DFT-PBE predicts that SnGeSi2S8 (Imm2) has a formation energy of -0.13 eV/atom.
DFT-PBE gives Ta2Nb4C3 (C2/m) (C2/m order with 39% unlike pairs) (remark: doubtful: it includes the strain energy of another functional's geometry) a formation energy of -0.58 eV/atom.
DFT-PBE predicts that MoVS4 (P-3m1) (remark: doubtful: it includes the strain energy of another functional's geometry) has a formation energy of -0.96 eV/atom.
DFT (LDA) gives AsGaSe2Te (Cm) (remark: doubtful: it includes the strain energy of another functional's geometry) a formation energy of -0.21 eV/atom.